Simulation summary

Q: What does rev-vdW-DF2 give for the reaction MoCp2Cl2* → MoCp2Cl* + Cl* on Mo(110) precovered with 3.4 C2H5 per nm² (1.75 nm² cell)?
A: The TS Mo···Cl distance (bond cleavage) is 3.12 Å, the imaginary frequency of the transition state (magnitude, rigid slab) is 26 cm⁻¹, the net atomic Bader charges summed over the adsorbate in the transition state is -1.75 e and the zero-point vibrational energy correction to the forward reaction barrier is 0.00 eV.